With r2SCAN-D4//ωB97X-D3(BJ), we obtain for the gas-phase dissociative ionization e⁻ + P(tBu)Cl2 → P(tBu)Cl⁺ + Cl + 2 e⁻ (remark: not checked against measurements) an E_th (thermochemical, 0 K) of 11.23 eV.

Calculations on the gas-phase ligand exchange CuCl + Al(N(CH3)2)3 → Cu(N(CH3)2) + Al(N(CH3)2)2Cl with ωB97M-V//ωB97X-D3(BJ) (remark: not checked against measurements) yield an enthalpy change from reactants to products at 298 K of 71.3 kJ mol⁻¹, a reaction Gibbs energy Δ_rG at 100 °C and 1 bar of 58.1 kJ mol⁻¹, a reaction Gibbs energy Δ_rG at 200 °C and 1 bar of 54.3 kJ mol⁻¹, a reaction Gibbs energy Δ_rG at 300 °C and 1 bar of 50.5 kJ mol⁻¹ and a reaction Gibbs energy Δ_rG at 400 °C and 1 bar of 46.7 kJ mol⁻¹.

Calculations on a Si vacancy near the interface of SiO2 on 4H-SiC(11-20) (in 4H-SiC, d = 2.2 Å from interface 2, site CN = 4 (C)) with hybrid DFT (HSE06) (remark: one site in one model; the defect moves or rebonds away from this site) yield a net magnetic moment (spin only) in charge state +1 of 1 μB, a shortest C-C distance across the vacancy in charge state +1 of 1.56 Å and a max. Hirshfeld spin per atom (C, q = +1) of 0.49 μB.

With r2SCAN on HSE06 geometries, we obtain for the B–P complex (B_Si–P_Si) in β-silicon nitride (charge +1, spin 1/2, about C1 symmetry, nucleus: Si with 4 N at 1.72 to 1.77 Å, 3.25 Å from the atom with the most spin) (remark: the isotropic part lacks core polarization) a ²⁹Si a_iso of 5.60 MHz and a ²⁹Si dipolar hyperfine coupling T (A∥ = a_iso + 2T) of -0.45 MHz.

With ωB97M-V//ωB97X-D3(BJ), we obtain for the gas-phase dissociative ionization e⁻ + RhCl(OH) → RhCl + OH⁺ + 2 e⁻ (remark: not checked against measurements) an E_th (thermochemical, 0 K) of 15.89 eV.

With r2SCAN+rVV10, we obtain for a freestanding AlN thin film with (0001) orientation and 4 cation layers derived from the wurtzite structure (P63mc) ((2×2) surface cell, OH⁻ on the positive face and H⁺ on the negative face, 3 of each added per 33 Å²) (remark: not checked against measurements) a longitudinal surface stress along the 6.20 Å edge of the surface cell (negative if compressive) of 3.17 N/m, a surface stress in the in-plane direction orthogonal to the 6.20 Å edge of the surface cell (positive values tensile) of 2.53 N/m and a magnitude of the surface shear stress along the 6.20 Å cell edge of 0.56 N/m.

With PBEsol ΔSCF on r2SCAN+rVV10 geometries, we obtain for a surface Ti atom (bonded to 5 O; 0.1 Å below the surface's top heavy atom; one of 8 alike) of bare tetragonal SrTiO3(001), TiO2-ended (remark: its lab check passed, but had no case like this; the real surface's full reconstruction is left out; less sure for a transition metal in a compound) an E_B(Ti 2p3/2) − E_B(substrate Ti 2p3/2) of -0.25 eV.

Calculations on the gas-phase reaction GeCl3(NEtMe) → GeHCl3 + MeN=CHMe with CCSD(T)//PBE0-D3(BJ) (remark: not checked against measurements) yield a one-step enthalpy of the transition state relative to the reactants at 298 K of 281.6 kJ mol⁻¹.

With transition-state theory on r2SCAN+rVV10, we obtain for the reaction [C4H9S]* + Ru(EtCp)2 → EtCp* + [C4H9S]Ru(EtCp) (Ru(EtCp)2 = bis(ethylcyclopentadienyl)ruthenium) at a full inhibitor layer of butanethiol (bound by BuSH → C4H9S* + ½ H2; 6.1 per nm²) on bare Cu(111) (1.48 nm² cell, gas at 10 Pa) (remark: not checked against measurements; a surface atom is drawn up, over an unknown barrier; an inhibitor lifts off the surface, over an unknown barrier; from a constrained structure, not a true saddle; includes a rearrangement of the surface; the final products' energy is unknown; the top may be a constrained point on the way into the layer; with estimated vibrations) a log10 of the site-normalised net rate (s⁻¹) at 150 °C, parallel reactions not considered of -48.9, a log10 of the site-normalised net rate (s⁻¹) at 250 °C, parallel reactions not considered of -39.7 and a log10 of the site-normalised net rate (s⁻¹) at 350 °C, parallel reactions not considered of -33.4.

Calculations on the etch step H(g) → H (on its neighbour Si), with the surface's Si-Si parted (the first reaction of H• near the Si-Si dimer bond of (*O)(*Si)(*SiH)SiH; O inserted in one of its back bonds) on dimer-reconstructed Si(100)-(2×1) surface with each dimer atom capped by one H (in-plane supercell area: 1.18 nm2) with r2SCAN+rVV10 (remark: not checked against measurements) yield an energy of reaction, separated reactants to product of -0.96 eV.

With ωB97M-V/SMD//B3LYP-D4, we obtain for the second transition state in the aqueous cleavage of the Si-Br bond of SiH2(SiH3)-Br (a cluster model of silicon after a halogen's etch) by water (3 further explicit waters, in pure water, associative path; at this point: Si-Br breaks and H transfer) a Wiberg bond index (WBI) for the Si-Br bond to the departing group of 0.28, an IAO-derived charge of the silicon center of 0.72 e and an IAO partial charge of the leaving bromine atom of -0.70 e.

Calculations on the aqueous conversion of [Fe(C4H5NO4)(H2O)3]⁺ (octahedral, sextet, ligand bound by 1 amine N and 2 carboxyl O) to [Fe(C4H5NO4)(H2O)4]⁺ (capped trigonal prismatic, sextet, ligand bound by 1 amine N and 2 carboxyl O) (balanced by liquid water; ligand, in any protonation state: iminodiacetate) with LC-ωPBE-D3(BJ)/SMD//B3LYP-D4 with no outer waters (remark: not checked against measurements) yield a ΔG° at 25 °C of 31.5 kJ mol⁻¹.

With r2SCAN ΔSCF on r2SCAN+rVV10 geometries, we obtain for an Al atom (bonded to 3 C, and to O of the surface) of intact adsorbed AlMe3 on bare non-crystalline InGaZnO4 (coverage = 0.86/nm2) (remark: its lab check passed, but had no case like this; one small patch, and a learned potential made the glass; its calibration, in a metal, may not carry over; at best metastable, as a reacted form is lower) an Al 2p3/2 core ionization energy (relative to the vacuum level of the surface with no adsorbate, calibrated using one experimental peak) of 78.79 eV.

Calculations on erbium-doped Hf0.5Zr0.5O2 in the polar Pca2_1 phase, Er on 6.25% of cation sites with compensating V_O on 1.56% of O sites (no applied stress, one quasirandom Hf15Zr15Er2O63 supercell, single-domain homogeneous reversal, Pbcm-mediated, O crossing from one side of the cation planes to the other) with DFT-LDA (remark: the same calculation in r2SCAN+rVV10 missed its lab check; real films switch at far lower fields) yield an intrinsic switching field from the maximum slope of the energy path, forward of 18.2 MV/cm and a backward-switching intrinsic E_c, from the steepest gradient of the energy–polarization path of 16.6 MV/cm.

Calculations on tetragonal (P42/nmc) ZrO2 with La on 3.12% of the cation sites and Ta on 3.12% of the cation sites (stress-free, one quasi-random Zr30LaTaO64 cell) with DFT-LDA (remark: the same calculation in r2SCAN+rVV10 missed its lab check) yield a mean strain-clamped static permittivity, electronic plus ionic of 43.5, a lowest principal clamped static permittivity ε^S of 21.9, an intermediate principal low-frequency dielectric constant at constant strain, ionic plus electronic of 50.1 and a largest principal static relative permittivity ε^S of 58.6.

With DLPNO-CCSD(T)/CBS//B3LYP-D4 plus ωB97M-V/SMD solvation, we obtain for the aqueous cleavage of the Si-Si bond of Si(SiH3)2(OH)-SiH3 (a cluster model of silicon) by NH3 (3 further explicit waters, etchant at 1 mol/L, direct path with no adduct) (remark: this method missed its lab check; the change with temperature is unreliable) a lg(k/s⁻¹) per bond from Eyring theory at 80 °C and c(etchant) = 1 mol/L of -8.6.

With harmonic transition-state theory on rev-vdW-DF2, we obtain for surface decomposition of CH2CH* to C2H2* + H* on the Si termination of Mo5Si3(110) (remark: this method missed its lab check on barriers; the barrier may be too low, as DFT didn't follow the whole path) a log10 of the forward rate coefficient in s⁻¹ at 200 °C of 6.6, a log10 of the forward rate coefficient in s⁻¹ at 300 °C of 7.7, a log10 of the forward rate coefficient in s⁻¹ at 400 °C of 8.4 and a log10 of the site-normalized backward rate constant in s⁻¹ at unit coverages, 300 °C of 4.0.

With r2SCAN on r2SCAN+rVV10 cells, we obtain for amorphous Al3O3N (remark: a learned potential made the glass) a static dielectric constant of 8.93 and an electronic dielectric constant of 3.19.

With hybrid DFT (HSE06), we obtain for interstitial H in amorphous In-Zn oxide (In:Zn = 1:3) (mean over 11 sites with 3 Zn around the hydroxyl's O) (remark: a learned potential made the glass; not checked against measurements) a lowest single-hop barrier for proton transfer to another O, charge +1 of 0.61 eV.

Calculations on the initial uptake of MoCl5 with no inhibitor on Mo(110) (bare) vs. AlN(0001) (top Al atoms: 75% NH2, 25% NH3) (precursor supplied at 10 Pa) with transition-state theory on optB88-vdW//r2SCAN+rVV10 (no better than guessing on published processes) (remark: r2SCAN+rVV10 missed its lab check on sticking probabilities; first steps on ideal surfaces, not a film's selectivity; this approach missed its lab check on selectivity; uptake on AlN may be too low; uptake on Mo(110) may be too high) yield a log10 of the Mo(110)/AlN uptake rate ratio at 250 °C of 2.9, a log10 of the Mo(110)/AlN uptake rate ratio at 400 °C of 3.4 and a log10 of the Mo(110)/AlN uptake rate ratio at 550 °C of 3.6.

With BEEF-vdW on rescaled rev-vdW-DF2 geometries, we obtain for the NbSi2(10-12) slab with one Mo atom substituted at the Nb site 3.3 Å below its Si-terminated surface (remark: the same calculation in rev-vdW-DF2 missed its lab check on pure metals) a substitution energy E_sub (Mo on the Nb site, elemental solid reference states) of 0.27 eV and a segregation energy relative to the equivalent site 4.1 Å below the surface (negative if this site is favored) of -0.03 eV.

With hybrid DFT (HSE06), we obtain for an O vacancy with added NH near the interface of Si4O5N2 on Si(001) (within non-crystalline Si4O5N2, 0.3 Å from interface no. 1) (remark: one site in one model; a metastable level; the passivant doesn't stay bonded at the defect; its rebonding leaves an atom further out short of a bond; this method missed its lab check) a trap energy E_T − E_V for the -1/-2 transition, referenced to the Si valence band of 1.06 eV.

Calculations on O solute at the (10-11)[1-210] symmetrical tilt grain boundary in hcp Ru (solute coverage of one atom per 0.66 nm²) with RPBE (remark: only its sign in r2SCAN was checked against measurements) yield a Rice-Wang embrittlement energy per solute atom, signed negative for embrittlers and positive for cohesion enhancers, solute at its lowest-energy site on either fracture surface of -3.47 eV.

With r2SCAN+rVV10, we obtain for the reaction SiHCl* → Si* + HCl(g) (elimination from an adsorbed fragment; the group's Cl leaves with one of its own H atoms) bridging neighbouring atoms of two dimers in one row (Ge and Ge) on (001)-(2×1) surface of Si with a Ge surface layer one atom thick, clean away from the reaction site (2.36 nm² simulation cell) (remark: not checked against measurements; the initial surface has a lower form) a ΔE_rxn (separated products) of 1.77 eV.